HSEsol gives a (1 0 1)-oriented CaLa2Cu2O6 surface (I4/mmm, no. 139) (11.1 Å film) a calculated VBM–CBM gap of 0.00 eV.